Mo6Co7 (space group R-3m), +0.8% uniaxial strain along [0001] | r2SCAN | average transverse strain -0.216 %
TiRuNi3Al3 intermetallic (space group Amm2), uniaxially strained by +0.8% along [100] | r2SCAN | unit-cell parameter a 4.186 angstrom | b-axis lattice constant 8.417 angstrom | cell length c 5.727 angstrom | mass density 6.683 g/cm3 | mean NN distance 2.522 angstrom | distance from titanium to the closest atom in its first coordination shell 2.527 angstrom
double perovskite Ba2FeMoO6 (space group Fm-3m), -2.4% (110) biaxial strain | SOGGA | theoretical energy gap 0.00 eV
Pd6AuCu (space group P4/mmm), +1.2% uniaxial strain along [001] | PBEsol | strain energy per atom 0.687 meV atom⁻¹ | applied uniaxial stress (σ > 0 for tension) 1.284 GPa
ZrTe2 (space group P63mc) | LDA | theoretical energy gap 0.00 eV
Al8Pb intermetallic (space group I4/mmm) | SOGGA | average volume per atom 17.9 Å³ per atom
tantalum molybdenum nitride Ta3MoN2 (space group P-3m1), ordered P-3m1 structure with 12% unlike-atom pairs | PET-OMAD-S (machine-learned potential) | relative energy E_rel (reference: P3m1 ordering) 3.899 meV atom⁻¹
B4 MgS, initialized in the wurtzite phase | r²SCAN-L | formation energy per atom -1.61 eV/atom; vs measured: MgS (Fm-3m): formation enthalpy -346 kJ/mol, or -1.793 eV/atom (298.15 K)